Simulation summary

orthorhombic ordered Ba1.5Sr0.5CoPdN (space group Fmmm) by r²SCAN (remark: doubtful: the cell and its end members may not have kept one structure) -> mixing enthalpy with respect to P4/mmm Sr2CoPdN and P4/mmm Ba2CoPdN 10.84 meV/atom